DFT results

[r²SCAN] tetragonal Sr4TaO6 [I4/mcm]: density = 6.00 g/cm³, energy above competing phases = 93 meV/atom, cohesive energy = 5.92 eV/atom, states at Fermi level = 0.12 per eV per atom
[r²SCAN] LiYS2 [R-3m]: density = 3.25 g/cm³, energy above competing phases = -46 meV/atom, cohesive energy = 5.02 eV/atom
[r²SCAN] ZnPt3O7 [Pmn21]: density = 9.64 g/cm³, cohesive energy = 4.25 eV/atom
[r2SCAN+rVV10] Bi4SeS2 [R-3m]: density = 7.97 g/cm³, energy above competing phases = 42 meV/atom, cohesive energy = 3.00 eV/atom, states at Fermi level = 0.11 per eV per atom
[r²SCAN] tetragonal KCaGaNF [P4/nmm]: density = 3.60 g/cm³, energy above competing phases = 61 meV/atom, cohesive energy = 3.92 eV/atom, states at Fermi level = 0.09 per eV per atom
[r2SCAN+rVV10] trigonal sodium sulphite [P-3]: density = 2.77 g/cm³, energy above competing phases = 61 meV/atom, cohesive energy = 4.16 eV/atom; vs observed: density = 2.633 g/cm³ (given as specific gravity), cohesive energy = 2364 kJ/mol (enthalpy of atomisation at 298 K)
[r²SCAN] rhombohedral LiSc3Se4 [R-3m]: density = 4.64 g/cm³, energy above competing phases = 21 meV/atom, cohesive energy = 4.79 eV/atom, states at Fermi level = 0.44 per eV per atom
[r²SCAN] rhombohedral LaAgTi2O6 [R32]: density = 6.25 g/cm³, energy above competing phases = 46 meV/atom, cohesive energy = 6.30 eV/atom
[r²SCAN] monoclinic Cr2AlGe3 [C2]: density = 6.60 g/cm³, energy above competing phases = 155 meV/atom, cohesive energy = 3.63 eV/atom, states at Fermi level = 0.30 per eV per atom
[r²SCAN] orthorhombic BiSc5Se4 [Immm]: density = 5.73 g/cm³, energy above competing phases = 63 meV/atom, cohesive energy = 4.83 eV/atom, states at Fermi level = 0.58 per eV per atom
[r²SCAN] orthorhombic NbRe2B [Cmcm]: density = 15.08 g/cm³, energy above competing phases = 22 meV/atom, cohesive energy = 7.36 eV/atom, states at Fermi level = 0.25 per eV per atom
[r2SCAN+rVV10] cubic ReTeSe [F-43m]: density = 9.74 g/cm³, energy above competing phases = 14 meV/atom, cohesive energy = 4.71 eV/atom